[DFT-r2SCAN] ruthenium silicide (RuSi) [Pm-3m], bound Ar–vacancy pair, with the vacancy on the Ru site,, Ar coordinated by 8 Si and 6 Ru (remark: not checked against measurements; the small cell strains the interstitial, raising its energy): vacancy trapping energy of interstitial argon neglecting zero-point energy (positive when trapping is favorable) = 4.63 eV, binding energy E_b between the vacancy and the Ar interstitial (zero-point vibrations included, positive if binding is favourable) = 4.64 eV
[r²SCAN+rVV10 on rescaled r²SCAN geometries] TiSi [Pnma], Ar trapped at a vacancy of Ti, Ar next to 7 Si and 4 Ti (remark: not checked against measurements; the small cell strains the interstitial, raising its energy): vacancy trapping energy of interstitial argon neglecting zero-point energy (positive when trapping is favorable) = 4.57 eV, zero-point-corrected vacancy binding energy E_bind of interstitial Ar (ZPE from r2SCAN, positive when binding is favorable) = 4.58 eV
[RPBE on rescaled r²SCAN geometries] intermetallic TiAl₃ [I4/mmm], bound Ar–vacancy pair, with the vacancy on the Al site,, most favorable of the nonequivalent Al sites, Ar surrounded by 4 Ti and 8 Al atoms (remark: not checked against measurements; the lowest interstitial has a host atom off its site, which may take a high barrier to reach; in the undisturbed crystal it would dissolve less, bind to vacancies much more strongly and perhaps move faster): vacancy trapping energy of interstitial argon neglecting zero-point energy (positive when trapping is favorable) = 4.32 eV, zero-point-corrected vacancy binding energy E_bind of interstitial Ar (ZPE from r2SCAN, positive when binding is favorable) = 4.32 eV
[r²SCAN+rVV10 on rescaled r²SCAN geometries] intermetallic ScAl [Pm-3m], bound Ar–vacancy pair, with the vacancy on the Al site,, Ar coordinated by 8 Sc and 1 Al (remark: not checked against measurements): vacancy trapping energy of interstitial argon neglecting zero-point energy (positive when trapping is favorable) = 3.37 eV, zero-point-corrected vacancy binding energy E_bind of interstitial Ar (ZPE from r2SCAN, positive when binding is favorable) = 3.38 eV
[PBEsol on rescaled r²SCAN geometries] cobalt silicide (CoSi₂) [Fm-3m], bound Ar–vacancy pair, with the vacancy on the Si site,, Ar coordinated by 4 Co and 6 Si (remark: not checked against measurements): vacancy trapping energy of interstitial argon neglecting zero-point energy (positive when trapping is favorable) = 2.38 eV, zero-point-corrected vacancy binding energy E_bind of interstitial Ar (ZPE from r2SCAN, positive when binding is favorable) = 2.38 eV